According to r2SCAN, PdRhTeO6 (space group P-31c) has a magnetic moment of 0.00 μB per atom.
At the r2SCAN level, Fe4Co5 (space group I4/mmm, no. 139) shows a magnetic moment of 2.30 μB per atom.
At the r2SCAN level, Hf4CoRu3 (space group Pmmm, no. 47) shows a magnetic moment of 0.15 μB per atom.
According to r2SCAN+U+rVV10, Cs3Ag2MnCl8 (space group P-3m1, no. 164) has a magnetic moment of 0.29 μB per atom.
According to r2SCAN+rVV10, AgBrCl (space group Cm, no. 8) has a magnetic moment of 0.00 μB per atom.
According to r2SCAN, Mn5GaS8 (space group F-43m) has a magnetic moment of 0.86 μB per atom.
At the r2SCAN level, VSb(SeO3)4 (space group P21/c, no. 14) shows a magnetic moment of 0.11 μB per atom.
According to r2SCAN+U, Sr2YFeO5 (space group Cmc21, no. 36) has a magnetic moment of 0.00 μB per atom.
According to r2SCAN+rVV10, Ba3YbInS6 (space group R-3c) has a magnetic moment of 0.09 μB per atom.
At the r2SCAN+rVV10 level, NaTl2NpCl6 (space group C2/m) shows a magnetic moment of 0.00 μB per atom.
According to r2SCAN, Mn3Pd12Cu (space group P4/mmm, no. 123) has a magnetic moment of 0.00 μB per atom.
At the r2SCAN level, VMnFe4Si2 (space group R-3m) shows a magnetic moment of 0.50 μB per atom.
According to r2SCAN, CsK2HgF6 (space group P21/c, no. 14) has a magnetic moment of 0.00 μB per atom.
At the r2SCAN+U+rVV10 level, RaMnI4 (space group I41/amd, no. 141) shows a magnetic moment of 0.00 μB per atom.
At the r2SCAN+U level, AcMn2SnO6 (space group P1) shows a magnetic moment of 0.00 μB per atom.
At the r2SCAN level, PaCoPN (space group P4/nmm) shows a magnetic moment of 0.16 μB per atom.
According to r2SCAN, YCo4Al8 (space group I4/mmm, no. 139) has a magnetic moment of 0.23 μB per atom.
At the r2SCAN level, Na2BaNpF8 (space group I-4m2, no. 119) shows a magnetic moment of 0.25 μB per atom.
At the r2SCAN+U level, K6MnF8 (space group Fm-3m, no. 225) shows a magnetic moment of 0.33 μB per atom.
According to r2SCAN, Na2Mn(NH2)4 (space group P21/c, no. 14) has a magnetic moment of 0.00 μB per atom.
According to r2SCAN+rVV10, Rb3LiU2Se6 (space group C2/m, no. 12) has a magnetic moment of 0.33 μB per atom.
According to r2SCAN, CsCrPuO6 (space group Imma, no. 74) has a magnetic moment of 0.33 μB per atom.
According to r2SCAN, TiNb14Mo (space group Cmmm) has a magnetic moment of 0.00 μB per atom.
At the r2SCAN level, LaCo2GeP (space group I4mm, no. 107) shows a magnetic moment of 0.35 μB per atom.